Simulation summary

We ran hybrid DFT (HSE06) on SnWO$_{5}$ (Cm, #8) and found that its calculated maximum gap around the Fermi energy is 3.632 eV and its calculated ε(lowest unoccupied) − ε(highest occupied) is 3.632 eV.